When orthorhombic Al₃PtLa₂CaGe₂ [Amm2, orthorhombic] is calculated with r²SCAN, the mean net atomic charge of Ca from Bader analysis is 1.35 e, the mean net atomic charge of La from Bader analysis is 1.38 e, the mean net atomic charge of Pt from Bader analysis is -3.42 e, the mean net atomic charge of Al from Bader analysis is 0.96 e and the mean net atomic charge of Ge from Bader analysis is -1.79 e.

We ran r2SCAN+rVV10 on C17H13Cl2NO4 [P-1] and found that its mean net atomic charge of C from Bader analysis is 0.29 e, its mean net atomic charge of H from Bader analysis is 0.12 e, its mean net atomic charge of O from Bader analysis is -1.17 e, its mean net atomic charge of N from Bader analysis is -1.33 e and its mean net atomic charge of Cl from Bader analysis is -0.23 e.